DFT results

Calculations on Mn3Rh2Pt(10-10) surface (P-3m1) (3.7 Å film) with PBEsol yield a vacuum work function of 4.5 eV. Calculations on the neutral point defect Pd(Se) in Pd8Zn2Se (P4/mmm) (44-atom cell, from the pure elements) with PET-MAD-S 1.6 (machine-learned potential) yield a formation energy of 2.3 eV. With r²SCAN+SOC, we obtain for Zr2Pt2Ga(100) surface (C2/c) (17.7 Å film) a N(E) within ~0.2 eV of E_F of 0.731 states/eV per atom. Calculations on the (110) surface of Y5Bi4Se (I4/m) (13.7 Å film) with LDA yield a vacuum work function of 3.8 eV. Calculations on a thin (110)-oriented layer of CaScZnGa (about 7 Å thick, with Mg for the outermost Ca) with PBEsol yield a vacuum work function of 4.1 eV. With BEEF-vdW, we obtain for the (101) surface of Mg5Pd4Ni (P4/mmm) (11.8 Å film) (remark: doubtful) a vacuum work function of 4.0 eV. With N12, we obtain for the point defect Ir(Mg) (4-fold site) in magnesium orthosilicate (Cmc21) (1 in 12) a total spin moment m_s of the cell of 0.999 μ_B and a largest local spin magnetic moment μ_spin of 0.713 μ_B. Calculations on Hf2CSb (R-3m) with PBEsol yield a bulk elastic modulus of 147 GPa. Calculations on the point defect Au(Pb) (site 1 of 2) in MgPb4S5 (C2/m) (1 in 12) with r²SCAN+rVV10 (remark: doubtful) yield a ΔE_sub of 2.1 eV. With r2SCAN, we obtain for SrScAs (P4/nmm) a volume per atom of 30 Å^3/atom. Calculations on BaSr5TiO8 (P1) (close pair) with SOGGA yield a pair interaction energy (negative = attractive) of -0.095 eV. With HISS, we obtain for the (010) surface of ScZr5N6 (C2/m) (14.5 Å film) (remark: doubtful) a N(E) within ~0.2 eV of E_F of 0.277 states/eV per atom. Calculations on the neutral point defect V(Br) in a sheet of YFBr2 (36-atom cell) with r2SCAN yield a total spin moment m_s of the cell of 1 μ_B and a largest local spin magnetic moment μ_spin of 0.174 μ_B. Calculations on Ra2SrPo3 (P-3m1) with TM yield an average electron effective mass of 0.35 mₑ. With PET-OMAD-S (machine-learned potential), we obtain for In6GaSnP6 (P1) (close pair) a pair interaction energy (negative = attractive) of -0.491 eV. With PBEsol, we obtain for the point defect Te(I) in Na4OI2 (I4/mmm) (1 in 10) a total spin moment m_s of the cell of 1 μ_B and a largest local spin magnetic moment μ_spin of 0.270 μ_B. With HSE06, we obtain for the neutral point defect V(Ga) in Ti5IrGa2 (I4/mmm) (32-atom cell) a N(E) within ~0.4 eV of E_F of 0.547 states/eV per atom. Calculations on tetradymite-type Sb2SeTe2 (R-3m) with HSE06+D3(BJ) yield a calculated energy gap between occupied and unoccupied states of 0.086 eV. Calculations on the neutral point defect V(Hf) in Hf2TaPt9 (P4/mmm) (24-atom cell, from the pure elements) with r2SCAN yield a formation energy of 3.1 eV. Calculations on Er substituting for La in orthorhombic LaGaO3 (Pnma) (1 in 8) with MACE-MPA-0 (machine-learned potential) yield a ΔE_sub of 0.1 eV. Calculations on V5RhPt4 (P4/mmm) with SOGGA yield a N(E) within ~0.2 eV of E_F of 0.792 states/eV per atom. Calculations on CrIr3 (Pmmn) with PET-OMat-S (machine-learned potential) yield a bulk elastic modulus of 309 GPa. Calculations on Y3Au2Ag3 (P-62m) with PBEsol yield a N(E) within ~0.2 eV of E_F of 0.605 states/eV per atom, a G_H of 33.47 GPa, a Hill-averaged Young's modulus of 88.91 GPa, a stiffness matrix element C11 of 133.2 GPa, a stiffness matrix element C12 of 64.86 GPa and a stiffness matrix element C13 of 67.64 GPa. With HSE06, we obtain for Ca5RhPd4 (P4/mmm) a N(E) within ~0.2 eV of E_F of 0.302 states/eV per atom.